Simulation summary

When tetragonal CuScCl₄ in I4̄ (fixed CuInCl₄ cell) is calculated with DFT-PBEsol, the static relative permittivity is 5.